{"formula": "free pair of neutral iodine and rhenium atoms", "case": "zero of energy at infinitely separated atoms, lowest electronic state obtained", "xc": "scalar-relativistic Hartree-Fock", "remark": "not checked against measurements", "interaction energy (0.9 Å apart) [eV]": 504.9, "interaction energy (1 Å apart) [eV]": 325.4, "interaction energy (1.1 Å apart) [eV]": 213.7}
{"formula": "a-GaZnO (Ga:Zn = 1:5)", "case": "Zn atom (bonded to 4 O; 2.55 Å from the defect) at an O vacancy holding two H (charge +2; as one H on metal and a hydroxyl; the missing O was bonded to 2 Ga and 1 Zn; nearest metals Ga at 1.4 Å, Zn at 1.9 Å, Ga at 2.3 Å, Zn at 3.6 Å and Zn at 3.6 Å)", "xc": "DFT-r2SCAN", "remark": "not checked against measurements; a learned potential made the glass; includes a lasting rearrangement of the glass; without the cell's charged background, about 0.2 eV higher per unit of positive charge; with the core hole its sign may differ", "initial-state Zn 1s binding-energy shift (relative to its element's mean in the defect-free film) [eV]": -0.10, "initial-state Zn 1s binding-energy shift (relative to the same atom without the defect) [eV]": 0.02}